Computed values

We ran HSE06 on r²SCAN geometries on a Ga atom (neighbours O at 1.80, 1.85, 1.91 and 1.92 Å; nearest metal Zn at 2.81 Å; 4.33 Å from the defect) at an O vacancy (charge +1; the missing O was bonded to 3 In; nearest metals In at 2.0 Å, In at 2.3 Å, In at 2.4 Å, Ga at 3.3 Å and Ga at 3.7 Å) in low-density a-InGaZnO₄ model with ρ = 4.75 g·cm⁻³ (remark: a learned potential made the glass; this form is never the stable one in HSE06) and found that its integrated s spin density within the atom's PAW sphere is 0.005 electrons, its p-projected spin density integrated over the atomic PAW sphere is 0.009 electrons and its nd↑ − nd↓ in the atom's PAW sphere is 0.002 electrons.